HSE06 gives a Mo_V center in zircon-type VScO4 (remark: further charges may be stable) a trap level E_t − E_v (+1/0) of 3.90 eV and a trap depth E_c − E_t (+1/0) of 0.34 eV.
r2SCAN predicts that the (001) surface plane of SnZn5Nd2 (Cmcm, No. 63) (terminated by a half layer of NdZnSn over Zn) has a γ_surf of 1.21 J/m2.
HSE06 predicts that interstitial Ni in Ni2Sc2O7 (Fd-3m) has a trap level E_t − E_v (+3/+2) of 0.35 eV and a trap depth E_c − E_t (+3/+2) of 1.66 eV.
r2SCAN predicts that the (01-15) surface plane of delafossite InCuO2 (R-3m, No. 166) (terminated by a half layer of InO2 over Cu) has a shift of the outer In atoms toward the vacuum, relative to the slab midplane of -0.22 Å.